Simulation summary

r2SCAN with HSE06 band edges gives F on S's site in RuPS [P21/c] a ZPL of the conduction-band-to-defect transition (initial charge state +1) of 0.62 eV, a structural relaxation energy after a defect of charge +1 captures an electron of 0.22 eV, a mean phonon energy E<sub>ph</sub> for capture of an electron by the +1 charge state of 36 meV, a lower-bound Huang-Rhys factor for capture of an electron by the defect with charge +1 of 6.2, a classical nonradiative multiphonon (NMP) barrier for electron capture in charge state +1 of 0.18 eV and a luminescence peak if a centre of charge +1 captures an electron radiatively of 0.40 eV.
r2SCAN+rVV10 with HSE06 band edges gives nitrogen on the phosphorus site (N<sub>P</sub>) in Sr<sub>3</sub>P<sub>4</sub> [Fdd2, #43] (16b (0.09 0.17 0.99), allowed μ<sub>i</sub> giving the lowest defect E<sub>form</sub>) a ΔE<sub>f</sub>(q = +2) with the Fermi energy at the VBM of 1.20 eV, a ΔE<sub>f</sub>(q = +1) with the Fermi energy at the VBM of 1.27 eV and a ΔE<sub>f</sub>(q = 0) with the Fermi energy at the VBM of 1.73 eV.
r²SCAN gives the (001) surface of BaCe2FeS5 [I4/mcm] (ending in 0.5 Ba (out of BaFe) over 2 S and, on the other side, ending in Ba0.5Fe (out of BaFe) over 2 S) a mean specific surface energy of 0.85 J/m² and a half the trace of the mean surface stress tensor (tensile positive) of 0.1 N/m.
r2SCAN+U predicts that the MnBiGeO<sub>5</sub>(001) surface [C2/c, #15] (terminated by a half-occupied layer of Mn, with O beneath, from the bulk band edges) has a conduction band minimum below the vacuum level of 4.85 eV.